Task: estimate the DFT (PBEsol) result for a (100) slab of monoclinic YSc3In2N6 (space group C2/m, #12) (14.6 Å film).
Answer: surface energy 2.23 J/m2

Task: estimate the PW91 result for the (010) surface of TaMo4 (space group Fmmm) (4.5 Å film) (remark: doubtful: it includes the strain energy of another functional's geometry).
Answer: surface energy 2.74 J/m2

Q: What does PET-OMat-S (machine-learned potential) give for a (010) slab of monoclinic OsSbSe (space group P21/c, #14) (12.6 Å film)?
A: The surface energy is 0.97 J/m2.

Task: estimate the DFT (r2SCAN) result for a (11-20) slab of rhombohedral calcium cyanamide (CaCN2) (space group R-3m, #166) (5.6 Å film).
Answer: surface energy 0.78 J/m2

Q: What does PBE+D3(BJ) give for a (001) slab of rock-salt rubidium chloride (13.1 Å film) (remark: doubtful: it includes the strain energy of another functional's geometry)?
A: The surface energy is 0.20 J/m2.

Task: estimate the rSCAN result for a (001) slab of orthorhombic hafnium oxide (HfO2) (space group Pbca, #61) (15.3 Å film) (remark: doubtful: it includes the strain energy of another functional's geometry).
Answer: surface energy 1.87 J/m2

Task: estimate the SevenNet-l3i5 (machine-learned potential) result for a (100) slab of tetragonal Tl2FeGeTe4 (space group I-42m, #121) (12.3 Å film).
Answer: surface energy 0.09 J/m2

Q: What does PET-OMat-S (machine-learned potential) give for the (100) surface of Ga5As4Sb (space group Imm2) (4.1 Å film)?
A: The surface energy is 0.41 J/m2.